First-principles data

formula & space group & case & theory & result \\
\hline
ordered Hg0.5Zn0.5Se0.5Te0.5(11-20) surface & P3m1 & t_film = 8.5 Å & DFT (r2SCAN) & mean distance to the nearest neighbour 2.541 Å; distance between the film's outermost nuclei 7.512 Å; shortest distance between two atoms 2.403 Å \\
InGaSe3 & R3m & isolated sheet, 3L & PBE+D3(BJ) & mean distance to the nearest neighbour 2.514 Å; height between the outermost atoms 25.64 Å; mean spacing of the layers 9.554 Å \\
MgZnPI(11-20) surface & P3m1 & t_film = 8.5 Å & DFT-PBEsol & mean distance to the nearest neighbour 2.405 Å; distance between the film's outermost nuclei 7.162 Å; shortest distance between two atoms 2.179 Å \\
calcium diazenide(100) surface & I4/mmm & t_film = 3.6 Å & DFT-PBE & mean distance to the nearest neighbour 1.625 Å; distance between the film's outermost nuclei 1.897 Å; shortest distance between two atoms 1.243 Å \\
ZrVP(001) surface & Pnma & t_film = 7.8 Å & DFT-PBEsol & mean distance to the nearest neighbour 2.476 Å; distance between the film's outermost nuclei 6.379 Å; shortest distance between two atoms 2.392 Å \\
TaMo5 & Cmmm & (010) surface, 6.7 Å film & DFT-PBE & mean distance to the nearest neighbour 2.712 Å; distance between the film's outermost nuclei 4.488 Å; shortest distance between two atoms 2.672 Å \\
α-cristobalite silicon dioxide(001) surface & - & t_film = 10.3 Å & DFT (LDA) & mean distance to the nearest neighbour 1.590 Å; distance between the film's outermost nuclei 9.169 Å; shortest distance between two atoms 1.519 Å \\
indium(III) antimonide & - & thin film exposing the (110) face, ~12 Å thick, outermost Sb replaced by P & DFT-PBE & mean distance to the nearest neighbour 2.722 Å; height between the outermost atoms 9.147 Å; distance from a replaced site to the nearest atom of the rest of the film 2.585 Å \\
CoNiSi4 & Pmmn & (100) surface, 3.8 Å film & DFT-PBEsol & mean distance to the nearest neighbour 2.280 Å; distance between the film's outermost nuclei 2.058 Å; shortest distance between two atoms 2.268 Å \\
wurtzite AlP & P63mc & (10-10) surface, 6.7 Å film & DFT-PBE & mean distance to the nearest neighbour 2.315 Å; distance between the film's outermost nuclei 4.898 Å; shortest distance between two atoms 2.273 Å \\
BiSi2NbO8(100) surface & I-4m2 & t_film = 6.8 Å & DFT (r2SCAN) & mean distance to the nearest neighbour 1.714 Å; distance between the film's outermost nuclei 5.883 Å; shortest distance between two atoms 1.592 Å \\
InGaO3(0001) surface & R-3 & t_film = 14.1 Å & DFT-PBEsol & mean distance to the nearest neighbour 1.986 Å; distance between the film's outermost nuclei 12.02 Å; shortest distance between two atoms 1.920 Å \\
TiNbRu4Al2(10-10) surface & R-3m & t_film = 6.3 Å & DFT-PBE & mean distance to the nearest neighbour 2.521 Å; distance between the film's outermost nuclei 5.084 Å; shortest distance between two atoms 2.388 Å \\
Ni3Sn4 & C2/m & (001) surface, 14.9 Å film & DFT (LDA) & mean distance to the nearest neighbour 2.523 Å; distance between the film's outermost nuclei 13.01 Å; shortest distance between two atoms 2.437 Å \\
monteponite (cadmium(II) oxide) & - & (001)-oriented surface, t_film = 7.1 Å & DFT-PBEsol & mean distance to the nearest neighbour 2.342 Å; distance between the film's outermost nuclei 4.705 Å; shortest distance between two atoms 2.333 Å \\
TaSnSe4 & P2/m & isolated sheet, 1L nanosheet & PBE+D3(BJ) & mean distance to the nearest neighbour 2.626 Å; height between the outermost atoms 3.153 Å; lattice constant a 3.628 Å; lattice constant b 6.761 Å \\
AlBN2(010) surface & Cm & t_film = 5.3 Å & DFT-PBEsol & mean distance to the nearest neighbour 1.528 Å; distance between the film's outermost nuclei 5.758 Å; shortest distance between two atoms 1.344 Å \\
SnPtTe4 & Imma & (110) surface, 5.7 Å film & DFT-PBEsol & mean distance to the nearest neighbour 2.636 Å; distance between the film's outermost nuclei 4.314 Å; shortest distance between two atoms 2.572 Å \\
NaCl-type cesium iodide(001) surface & - & t_film = 15.6 Å & DFT (r2SCAN) & mean distance to the nearest neighbour 3.861 Å; distance between the film's outermost nuclei 11.67 Å; shortest distance between two atoms 3.849 Å \\
Sb2Se3 & Pnma & sheet, 1 layer & PBE+D3(BJ) & mean distance to the nearest neighbour 2.716 Å; height between the outermost atoms 6.252 Å; lattice constant a 3.991 Å; lattice constant b 9.716 Å \\
TaWN2 & P-6m2 & (11-20) surface, 8.7 Å film & DFT (r2SCAN) & mean distance to the nearest neighbour 2.120 Å; distance between the film's outermost nuclei 7.169 Å; shortest distance between two atoms 2.031 Å \\
ZrSn3S8 & P2/m & isolated sheet, 2L & PBE+D3(BJ) & mean distance to the nearest neighbour 2.567 Å; height between the outermost atoms 8.841 Å; mean spacing of the layers 5.820 Å \\
Pb3S2Se(100) surface & Imm2 & t_film = 8.6 Å & DFT-PBE & mean distance to the nearest neighbour 2.816 Å; distance between the film's outermost nuclei 6.905 Å; shortest distance between two atoms 2.779 Å \\
BaAg2SnS4(010) surface & I222 & t_film = 10.7 Å & DFT (r2SCAN) & mean distance to the nearest neighbour 2.516 Å; distance between the film's outermost nuclei 10.16 Å; shortest distance between two atoms 2.395 Å \\
rock salt titanium mononitride(001) surface & Fm-3m & t_film = 8.5 Å & DFT-PBE & mean distance to the nearest neighbour 2.040 Å; distance between the film's outermost nuclei 6.452 Å; shortest distance between two atoms 1.962 Å \\
ordered Hf0.75Ti0.25S2 & P-3m1 & isolated sheet, 1L nanosheet & PBE+D3(BJ) & mean distance to the nearest neighbour 2.486 Å; height between the outermost atoms 2.947 Å; lattice constant a 7.122 Å \\
orthorhombic indium monosulfide(001) surface & Pnnm & t_film = 7.9 Å & DFT-PBEsol & mean distance to the nearest neighbour 2.530 Å; distance between the film's outermost nuclei 8.808 Å; shortest distance between two atoms 2.527 Å \\
beta-indium monoselenide & P6_3/mmc & isolated sheet, 2L & r2SCAN+D3(BJ) & mean distance to the nearest neighbour 2.643 Å; height between the outermost atoms 13.81 Å; mean spacing of the layers 8.488 Å \\
SrAg2As2(100) surface & P4/nmm & t_film = 8.8 Å & DFT-PBEsol & mean distance to the nearest neighbour 2.737 Å; distance between the film's outermost nuclei 6.897 Å; shortest distance between two atoms 2.584 Å \\
CdBiS2Br & C2/m & (100) surface, 6.6 Å film & DFT (r2SCAN) & mean distance to the nearest neighbour 2.578 Å; distance between the film's outermost nuclei 5.188 Å; shortest distance between two atoms 2.445 Å \\
LaGa2 & P6/mmm & (10-11) surface, 5.7 Å film & DFT-PBE & mean distance to the nearest neighbour 2.804 Å; distance between the film's outermost nuclei 3.376 Å; shortest distance between two atoms 2.641 Å \\
Ba2LaNbO6 & C2/m & (010) surface, 12.1 Å film & DFT-PBEsol & mean distance to the nearest neighbour 2.151 Å; distance between the film's outermost nuclei 11.30 Å; shortest distance between two atoms 1.837 Å \\